DFT results

According to r2SCAN, with faces that a learned potential relaxed and DFT didn't, GeLi$_{2}$OS$_{2}$ (Cmc2$_{1}$) has a formation energy of a 5 nm nanoparticle from MLIP-relaxed slabs (no DFT relaxation) of -1.303 eV atom⁻¹. According to r2SCAN+U, with faces that a learned potential relaxed and DFT didn't, chromium(II,III) fluoride (Cr$_{2}$F$_{5}$) (C2/c) has a formation energy of a 5 nm nanoparticle from MLIP-relaxed slabs (no DFT relaxation) of -2.805 eV atom⁻¹. At the r2SCAN, with faces that a learned potential relaxed and DFT didn't level, monazite-type lanthanum vanadate shows a formation energy of a 5 nm nanoparticle from MLIP-relaxed slabs (no DFT relaxation) of -3.184 eV atom⁻¹. At the r2SCAN+rVV10, with faces that a learned potential relaxed and DFT didn't level, GaRbSe$_{3}$ (P2$_{1}$/c) shows a formation energy of a 5 nm nanoparticle from MLIP-relaxed slabs (no DFT relaxation) of -0.826 eV atom⁻¹. According to r2SCAN, with faces that a learned potential relaxed and DFT didn't, Ga$_{4}$Hf$_{5}$ (Pnma) has a formation energy of a 5 nm nanoparticle from MLIP-relaxed slabs (no DFT relaxation) of -0.226 eV atom⁻¹. At the r2SCAN, with faces that a learned potential relaxed and DFT didn't level, La$_{2}$NiY (Pnma) shows a formation energy of a 5 nm nanoparticle from MLIP-relaxed slabs (no DFT relaxation) of 0.081 eV atom⁻¹. According to r2SCAN, with faces that a learned potential relaxed and DFT didn't, RuSi$_{2}$ (C2/m) (face: (2 0 -1)) has a formation energy of a 5 nm nanoparticle from MLIP-relaxed slabs (no DFT relaxation) of -0.252 eV atom⁻¹. According to r2SCAN+rVV10, with faces that a learned potential relaxed and DFT didn't, stannite CCdTS (face: (1 0 1)) has a formation energy of a 5 nm nanoparticle from MLIP-relaxed slabs (no DFT relaxation) of -0.420 eV atom⁻¹.